Computed values

r2SCAN+rVV10 gives NaCmCl4 (P-1) a sizes of spin moments (with spin-orbit coupling, Cm) of 6.47 μB.

r²SCAN predicts that HfN2U (R-3m) has a sizes of spin moments (with spin-orbit coupling, U) of 1.52 μB and a net spin moment (with spin-orbit coupling) of 2.01 μB per formula unit.

r²SCAN predicts that O7Pu2Rb3 (I4/mmm) has a sizes of spin moments (with spin-orbit coupling, Pu) of 2.21 μB.

r²SCAN gives GdPdAuSi2 (I-4m2) a sizes of spin moments (with spin-orbit coupling, Gd) of 7.08 μB.

r2SCAN+U gives Ni3O6Pt (P21/c) a sizes of spin moments (with spin-orbit coupling, Ni) of 1.44 μB, a sizes of spin moments (with spin-orbit coupling, Pt) of 0.19 μB and a net spin moment (with spin-orbit coupling) of 4.04 μB per formula unit.

r2SCAN+U+rVV10 gives Mn2RhI6 (C2/m) a sizes of spin moments (with spin-orbit coupling, Mn) of 4.58 μB and a sizes of spin moments (with spin-orbit coupling, Rh) of 0.68 μB.

r²SCAN gives Ce2Na3NpS6 (C2/m) a sizes of spin moments (with spin-orbit coupling, Ce) of 1.01 μB, a sizes of spin moments (with spin-orbit coupling, Np) of 3.47 μB and a net spin moment (with spin-orbit coupling) of 5.86 μB per formula unit.

r2SCAN+rVV10 gives BaMnSe3Yb (Cmcm) a sizes of spin moments (with spin-orbit coupling, Mn) of 4.04 μB.

r²SCAN predicts that F6NpSr (Fm-3m) has a sizes of spin moments (with spin-orbit coupling, Np) of 2.45 μB and a net spin moment (with spin-orbit coupling) of 2.88 μB per formula unit.

r²SCAN gives AuRh2Y (P4/mmm) a sizes of spin moments (with spin-orbit coupling, Rh) of 0.43 μB and a net spin moment (with spin-orbit coupling) of 0.82 μB per formula unit.

r2SCAN+rVV10 gives Ce2PICl (P3m1) a sizes of spin moments (with spin-orbit coupling, Ce) of 0.98 μB.

r2SCAN+rVV10 gives Se4Te2VW2 (P3m1) a sizes of spin moments (with spin-orbit coupling, V) of 1.04 μB and a net spin moment (with spin-orbit coupling) of 1.00 μB per formula unit.

r²SCAN predicts that NiCuAu (C2/m) has a sizes of spin moments (with spin-orbit coupling, Ni) of 0.49 μB.

r2SCAN+U gives CuO7RaTe2 (Ama2) a sizes of spin moments (with spin-orbit coupling, Cu) of 0.71 μB.

r²SCAN predicts that Ce2HfSe5 (Pnma) has a sizes of spin moments (with spin-orbit coupling, Ce) of 0.99 μB and a net spin moment (with spin-orbit coupling) of 1.98 μB per formula unit.

r2SCAN+rVV10 predicts that BiCe2SbTe2 (P-4m2) has a sizes of spin moments (with spin-orbit coupling, Ce) of 1.00 μB.

r2SCAN+rVV10 predicts that Bi4EuHg2Yb (I4mm) has a sizes of spin moments (with spin-orbit coupling, Eu) of 6.84 μB.

r2SCAN+rVV10 predicts that Cl6NaNp (C2/m) has a sizes of spin moments (with spin-orbit coupling, Np) of 1.98 μB and a net spin moment (with spin-orbit coupling) of 1.89 μB per formula unit.

r²SCAN predicts that Co5Hf6Ni (Immm) has a sizes of spin moments (with spin-orbit coupling, Hf) of 0.19 μB, a sizes of spin moments (with spin-orbit coupling, Co) of 1.42 μB, a sizes of spin moments (with spin-orbit coupling, Ni) of 0.47 μB and a net spin moment (with spin-orbit coupling) of 3.93 μB per formula unit.

r2SCAN+rVV10 predicts that CsPuH2Cl8 (P-1) has a sizes of spin moments (with spin-orbit coupling, Pu) of 2.94 μB.

r²SCAN predicts that FePt3Zn (C2/c) has a sizes of spin moments (with spin-orbit coupling, Fe) of 3.38 μB, a sizes of spin moments (with spin-orbit coupling, Pt) of 0.22 μB and a net spin moment (with spin-orbit coupling) of 3.90 μB per formula unit.

r²SCAN gives Ba2GdO6Sb (R-3) a sizes of spin moments (with spin-orbit coupling, Gd) of 6.81 μB and a net spin moment (with spin-orbit coupling) of 6.97 μB per formula unit.

r2SCAN+U+rVV10 gives Fe2I8Mn (C2/m) a sizes of spin moments (with spin-orbit coupling, Mn) of 4.58 μB and a sizes of spin moments (with spin-orbit coupling, Fe) of 3.77 μB.

r2SCAN+rVV10 gives At6GdNa3 (C2) a sizes of spin moments (with spin-orbit coupling, Gd) of 6.99 μB and a net spin moment (with spin-orbit coupling) of 6.99 μB per formula unit.